formula; symmetry; case; method; remark; result
hydroxylated (-111) surface of monoclinic ZrO2 with 4.5 bridging OH groups per nm²; -; "surface Zr atom (bonded to 6 O; 1.4 Å below the adsorbate-free surface's top heavy atom) beside the adsorbed product of the step O-H* + O-Hf(C5H5)(NMe2)2* → (O)2Hf(C5H5)(NMe2)* + HNMe2 (earlier: HfCp(NMe2)3 binds at O-H and loses NMe2 as HNMe2), coverage 0.75 per nm²"; PBEsol ΔSCF on r²SCAN+rVV10 geometries; "its lab check passed, but had no case like this; its calibration, in a metal, may not carry over; the product may have lower forms; less sure for a transition metal in a compound"; Zr 3d5/2 core ionization energy (relative to the vacuum level of the surface with no adsorbate, calibrated using one experimental peak) 186.08 eV
amorphous In-Ga-Zn-O (In:Ga:Zn = 3:2:1); -; "Zn atom (bonded to 4 O; 3.41 Å from the defect) at interstitial H (charge -1; as H on metal; nearest metals In at 1.7 Å, Zn at 2.8 Å, In at 3.1 Å, Ga at 3.2 Å and Ga at 3.2 Å)"; LAK on r²SCAN geometries; "such values missed their lab check; a learned potential made the glass; usually not the lowest form at this charge"; ⁶⁷Zn NMR quadrupolar coupling parameter C_Q 22.9 MHz
Rh(CH3)F5* → RhF5* + CH3* on Rh(111); -; -; harmonic transition-state theory on rev-vdW-DF2; "this method missed its lab check on barriers; a much lower path may exist"; "lg(k_fwd/s⁻¹) at 200 °C -1.7; lg(k_fwd/s⁻¹) at 300 °C 0.6; lg(k_fwd/s⁻¹) at 400 °C 2.3; log10 of the reverse rate constant in s⁻¹ at 300 °C, per site at unit coverages -4.1"
amorphous In-Ga-Zn-O (In:Ga:Zn = 2:1:1); -; "Zn atom (bonded to 3 O; to 4 O without the defect; 2.49 Å from the defect) at an O vacancy holding one H (charge +1; as H on metal; the missing O was bonded to 2 In and 2 Zn; nearest metals Zn at 2.0 Å, In at 2.2 Å, In at 2.2 Å, Zn at 2.5 Å and Zn at 3.5 Å)"; HSE06 on r²SCAN geometries; "such values missed their lab check; a learned potential made the glass"; ⁶⁷Zn NMR quadrupolar coupling parameter C_Q 58.8 MHz
the reaction Ru(cymene)(tmm)* + O* → Ru(cyclo[C(C(CH3)2)CHCHC(CH3)CHCH])(tmm)* + OH* on Ru(0001); -; cymene: p-cymene, tmm: trimethylenemethane; r²SCAN+rVV10//rev-vdW-DF2; "the same calculation in rev-vdW-DF2 missed its lab check; only an estimate, as no saddle converged"; transition-state energy relative to the separately adsorbed reactants 1.47 eV
Rh1 Sc1 Si1; Pnma; r2SCAN structure, axes b < a < c; r²SCAN + spin-orbit coupling; -; ⟨v_F⟩ 3.67 ×10⁵ m/s
the gas-phase dissociative electron attachment e⁻ + SiH2(OSiMe3) → SiH2 + OSiMe3⁻; -; -; r²SCAN-D4//ωB97X-D3(BJ); not checked against measurements; thermochemical threshold E_th(0 K) 1.87 eV
gas-phase reaction Rh(acac)(COD) + SiH2Cl2 → RhH(SiHCl2)(acac)(COD); -; acac: acetylacetonate, cod: 1,5-cyclooctadiene; PBE0-D3(BJ)//ωB97X-D3(BJ); the same calculation in ωB97M-V missed its lab check on activation energies; enthalpic barrier at 298 K from infinitely separated reactants along the singlet reaction path 1.8 kJ mol⁻¹
model of the native oxide film on cobalt, wurtzite CoO(0001) with bridging OH at a surface density of 5.7 nm⁻²; -; "reaction MoCl5 → MoCl4* + Cl* at a full inhibitor layer of acetic acid (bound by AcOH + OH* → C2H3O2* + H2O; 5.7 per nm²), 1.40 nm² cell, gas at 10 Pa"; transition-state theory on optB88-vdW//r²SCAN+rVV10; "not checked against measurements; a higher saddle may lie on the way; a surface atom is drawn up, over an unknown barrier; from a constrained structure, not a true saddle; its electronic state is in doubt; the adsorbed precursor is ionized, so this holds only at about one per cell; the constraint may raise the top; this method nearly closes the oxide's gap; with estimated vibrations"; "log10 of the net rate per site in s⁻¹ at 250 °C, ignoring competing reactions -19.1; log10 of the net rate per site in s⁻¹ at 400 °C, ignoring competing reactions -15.0; log10 of the net rate per site in s⁻¹ at 550 °C, ignoring competing reactions -12.4"
amorphous In-Ga-Zn-O (In:Ga:Zn = 4:1:1); -; "In atom (bonded to 6 O; to 5 O without the defect; 3.96 Å from the defect) at an O vacancy holding one H (charge -1; as H on metal; the missing O was bonded to 4 In; nearest metals In at 1.8 Å, In at 2.0 Å, In at 2.6 Å, In at 2.8 Å and In at 3.4 Å)"; LAK on r²SCAN geometries; "such values missed their lab check, which had only other elements; a learned potential made the glass; it may ionize in a larger cell; metals trap two of the electrons, and in HSE06 such forms are almost never as stable as charge +1"; indium-115 quadrupolar coupling C_Q -242 MHz
the gas-phase ion-pair formation e⁻ + TiCp(NMe2) → Ti(NMe2)⁺ + Cp⁻ + e⁻; -; -; B2GP-PLYP-D3(BJ)//ωB97X-D3(BJ); "not checked against measurements; an electronic state is unsure"; thermochemical threshold E_th(0 K) 8.50 eV
NH2 adsorption complex on OH-covered amorphous InGaZnO4, with 6.9 OH groups/nm²; -; coverage 0.86 per nm², intact; rev-vdW-DF2//r²SCAN+rVV10; "not checked against measurements; one small patch, and a learned potential made the glass; the surface is metastable, as it has a lower form; a bond of the surface opens"; adsorption energy, defined as E(adsorbate/surface) − E(surface) − E(free adsorbate) -0.95 eV